Simulation summary

(0 0 1) CaRuGa$_{2}$ surface in Pnma, orthorhombic, film 8.8 angstroms in thickness by PET-OMAD-S (machine-learned potential) → γ$_{surf}$ 1.2 J/m²
(0001) Pt$_{3}$Te$_{8}$ surface in R$\bar{3}$, rhombohedral, film 7.2 angstroms in thickness by MACE-MPA-0 (machine-learned potential) → γ$_{surf}$ 0.3 J/m²
(1 0 1) SrRu$_{2}$Ge$_{2}$ surface in I4/mmm, tetragonal, film 11.9 angstroms in thickness by WC (remark: doubtful: it includes the strain energy of another functional's geometry) → γ$_{surf}$ 1.8 J/m²
(0 1 0) CrRh$_{2}$ surface in Cmcm, orthorhombic, film 13.7 angstroms in thickness by PBEsol → γ$_{surf}$ 3.2 J/m²
(1 1 0) CaMgAgGa surface in F$\bar{4}$3m, cubic, film 4.9 angstroms in thickness by r2SCAN+SOC (remark: doubtful: it includes the strain energy of another functional's geometry) → γ$_{surf}$ 0.6 J/m²
Si2CGe in C2, (100) surface, 17.2 Å film by r2SCAN → γ$_{surf}$ 1.2 J/m²
(1 1 0) L21 ScNi$_{2}$Ga surface, film 6.3 angstroms in thickness by HSE12s (remark: doubtful: it includes the strain energy of another functional's geometry) → γ$_{surf}$ 1.5 J/m²
(11$\bar{2}$0) BaSc$_{2}$S$_{3}$ surface in P$\bar{3}$m1, trigonal, film 9.5 angstroms in thickness by r2SCAN+SOC → γ$_{surf}$ 0.8 J/m²
(10$\bar{1}$0) NbCoP surface in P$\bar{6}$2m, hexagonal, film 20.8 angstroms in thickness by r2SCAN → γ$_{surf}$ 2.7 J/m²
(1 1 0) PdAgZn$_{2}$ surface in Fm$\bar{3}$m, cubic, film 6.5 angstroms in thickness by HISS (remark: doubtful: it includes the strain energy of another functional's geometry) → γ$_{surf}$ 1.1 J/m²
(1 1 0) Rh$_{5}$Cu surface in C2/m, monoclinic, film 10.2 angstroms in thickness by HSE06 (remark: doubtful: it includes the strain energy of another functional's geometry) → γ$_{surf}$ 2.5 J/m²
(1 0 0) NaBGeO$_{4}$ surface in I$\bar{4}$, tetragonal, film 4.8 angstroms in thickness by r2SCAN → γ$_{surf}$ 0.5 J/m²
(1 1 0) Y$_{2}$CoZn surface in P4/mmm, tetragonal, film 7.2 angstroms in thickness by HSE06 (remark: doubtful: it includes the strain energy of another functional's geometry) → γ$_{surf}$ 1.3 J/m²
(10$\bar{1}$0) 211 MAX phase Ta$_{2}$AlC surface, film 13.3 angstroms in thickness by PET-OMat-S (machine-learned potential) → γ$_{surf}$ 2.9 J/m²
(11$\bar{2}$0) CaRu$_{2}$O$_{6}$ surface in P$\bar{3}$1m, trigonal, film 7.8 angstroms in thickness by PBEsol → γ$_{surf}$ 1.0 J/m²
(1 0 0) MgLa$_{2}$Y surface in I$\bar{4}$m2, tetragonal, film 9.9 angstroms in thickness by PBEsol → γ$_{surf}$ 0.9 J/m²
(0 0 1) MgPb$_{2}$S$_{3}$ surface in Immm, orthorhombic, film 12.2 angstroms in thickness by LDA (remark: doubtful: it includes the strain energy of another functional's geometry) → γ$_{surf}$ 0.5 J/m²
(0 0 1) CsBeF$_{3}$ surface in P2$_{1}$2$_{1}$2$_{1}$, orthorhombic, film 12.9 angstroms in thickness by r2SCAN (remark: doubtful: it includes the strain energy of another functional's geometry) → γ$_{surf}$ 0.1 J/m²
(1 0 0) Hf$_{2}$Ni$_{2}$Zn$_{3}$ surface in C2/m, monoclinic, film 8.2 angstroms in thickness by PET-OMat-S (machine-learned potential) → γ$_{surf}$ 1.8 J/m²
AuAgIn in I4mm, (100) surface, 10.7 Å film by SevenNet-l3i5 (machine-learned potential) → γ$_{surf}$ 0.6 J/m²
LaZnAl in Pnma, (010) surface, 9.3 Å film by PBEsol → γ$_{surf}$ 1.2 J/m²
(0 0 1) CaPdAs$_{2}$ surface in Cmcm, orthorhombic, film 4.6 angstroms in thickness by PET-OMat-S (machine-learned potential) → γ$_{surf}$ 0.4 J/m²
(1 1 0) LaAgInGa surface in F$\bar{4}$3m, cubic, film 12.6 angstroms in thickness by LDA (remark: doubtful: it includes the strain energy of another functional's geometry) → γ$_{surf}$ 0.9 J/m²
Y2Sc3 in I4/mmm, (110) surface, 7.1 Å film by PET-OMAD-S (machine-learned potential) → γ$_{surf}$ 1.0 J/m²
Sc2Zn3Al in P63/mmc, (10-10) surface, 13.6 Å film by MACE-MPA-0 (machine-learned potential) → γ$_{surf}$ 1.4 J/m²
(0 0 1) Mg$_{2}$LaY$_{2}$ surface in Cmcm, orthorhombic, film 11.0 angstroms in thickness by r2SCAN+SOC (remark: doubtful: it includes the strain energy of another functional's geometry) → γ$_{surf}$ 0.9 J/m²
Al2Cu in P21/m, (010) surface, 7.0 Å film by EAM (force field) → γ$_{surf}$ 1.3 J/m²
PtPd2Te6 in R-3, (10-10) surface, 8.1 Å film by HSE06 (remark: doubtful: it includes the strain energy of another functional's geometry) → γ$_{surf}$ 0.6 J/m²
(1 0 0) Zr$_{2}$Pt$_{2}$Ga surface in C2/c, monoclinic, film 13.3 angstroms in thickness by PET-MAD-S 1.6 (machine-learned potential) → γ$_{surf}$ 2.0 J/m²
(1 0 0) CuGe$_{2}$As$_{3}$ surface in Imm2, orthorhombic, film 7.9 angstroms in thickness by PBEsol → γ$_{surf}$ 0.7 J/m²
(10$\bar{1}$0) Fe$_{2}$Co surface in P$\bar{3}$m1, trigonal, film 10.3 angstroms in thickness by HSE06 (remark: doubtful: it includes the strain energy of another functional's geometry) → γ$_{surf}$ 2.6 J/m²
(11$\bar{2}$0) InGaO$_{2}$ surface in R$\bar{3}$m, rhombohedral, film 4.5 angstroms in thickness by SevenNet-0 (machine-learned potential) → γ$_{surf}$ 0.7 J/m²